Crystal & Space group & Case & Theory & Formation enthalpy [eV] \\
\hline
Hf$_{3}$GaN & Cmcm & $\mathrm{Vac_{Hf}}^{0}$ center (15-fold site), 30-atom simulation cell, with respect to the elemental phases & r²SCAN & 3.17 \\